Simulation summary

crystal; symmetry; case; functional; result
trigonal U2AsN2; P-3m1; -; SevenNet-0 (machine-learned potential); B0 129 GPa
cubic Mg2GeSe4; Fd-3m; +0.75% equibiaxial strain in (001); r²SCAN; cell volume per atom 23 Å3/atom